Calculated properties

- ordered YGa1.5Al1.5 [Pmmm]: PBEsol volume 19 Å³ per atom